Compound & Space group & Case & Functional & Remark & Result \\
\hline
Ag$_2$CdVTe$_4$ & I-42m, no. 121 & uniaxial ε_[001] = -1.5%, ε$_⊥$ = 0 & HISS & doubtful: it relaxed to a cell whose proportions differ from the given one's by over 8% & calculated electronic band gap 0.00 eV \\
La2NiN2 & I4/mmm & - & PBEsol & - & volume 16.5 Å³/atom \\
Ga$_4$N$_3$As & P3m1, no. 156 & - & r2SCAN & - & cell parameter a 3.362 angstrom; c lattice constant 11.26 angstrom; ρ 5.963 g/cm^3; mean NN distance 2.006 angstrom \\
ScKTe$_2$ & P-3m1, no. 164 & - & PET-OMat-S (machine-learned potential) & - & lowest optical phonon frequency at Γ (imaginary shown as negative) 83.02 cm^-1; average lattice thermal conductivity at 300 K 2.610 W/mK; lattice thermal conductivity κ$_⊥$ (normal to c) at 300 K 3.046 W/mK; phonon thermal conductivity along the c-axis at 300 K 1.737 W/mK; directionally averaged lattice thermal conductivity at 300 K without isotope scattering 2.651 W/mK \\
Ga$_2$AlBAs$_4$ & I-42m, no. 121 & - & GFN1-xTB (tight binding) & - & elastic modulus C$_{44}$ 49.85 GPa; ν$_H$ 0.279; empirically estimated Vickers hardness 5.857 GPa; polycrystalline longitudinal sound velocity 5.086 km/s; speed of sound (shear waves, polycrystal) 2.816 km/s; Debye temperature (elastic) 342.7 K \\
PdInO$_2$ & P6$_3$/mmc, no. 194 & - & HSE06 & - & density of states within about 0.2 eV of the Fermi energy 0.094 states/eV per atom \\
HfScRh2Cu2Si4 & C222 & - & PET-MAD-S 1.6 (machine-learned potential) & - & compression modulus 161 GPa \\
Ca$_2$SiSe$_4$ & Ama2, no. 40 & - & EV93 & - & hole effective mass (harmonic mean over directions) 1.136 m_e \\
Mg$_3$TaN$_3$ & Cmcm, no. 63 & - & PET-OMat-S (machine-learned potential) & - & volume 13.2 Å³/atom \\
Hf3PbO8 & Immm & -2% biaxial strain in the (001) plane & rev-vdW-DF2 & - & energy difference ΔE with respect to the unstrained lattice 16.84 meV/atom; mean in-plane stress σ$_∥$ (positive = tensile) -10.97 GPa \\
Ti4O2PSe & P-6m2 & - & MACE-MPA-0 (machine-learned potential) & without LO-TO splitting & maximum zone-center phonon frequency (no LO-TO splitting) 348 cm^-1 \\
Ga$_2$PN & P4/mmm, no. 123 & -1.2% isotropic strain within the (001) plane & PET-OMAD-S (machine-learned potential) & - & volume 13.0 Å³/atom \\
Bi$_2$OSe$_2$ & Cmc2$_1$, no. 36 & - & HSE06 & - & calculated electronic band gap 1.60 eV \\
Mo3W3Pt2 & R32 & - & EAM (force field) & - & compression modulus 301 GPa \\
Hg$_3$Zn$_3$Se$_2$S$_2$Te$_2$ & Cm, no. 8 & - & HSE06 & doubtful: it includes the strain energy of another functional's geometry & enthalpy of mixing ΔH$_{mix}$ from the Cm end members Hg$_3$Zn$_3$Se$_4$Te$_2$ and Hg$_3$Zn$_3$S$_4$Te$_2$ -6.225 meV/atom \\
AuCuAl$_2$Se$_4$ & I-4, no. 82 & [100], [001] shear strain component = +3.38% & r2SCAN & - & energy difference ΔE with respect to the unstrained lattice 1.025 meV/atom; σ$_{shear}$ 0.566 GPa \\